First-principles data

When the (001) surface of MnRh2O4 in P2/m is calculated with r²SCAN+U, the IP is 3.2 eV.